DFT results

Compound; Symmetry; Method; Result
AgPtMg2Ba; I4mm, #107; r2SCAN; "permittivity at 633 nm (ε1) -11; permittivity at 633 nm (ε2) 9.3"
Pt9V2Nb; P4/mmm, #123; r2SCAN; "states at Fermi level with spin-orbit coupling 0.54 per eV per atom; cohesive energy with spin-orbit coupling 5.71 eV/atom"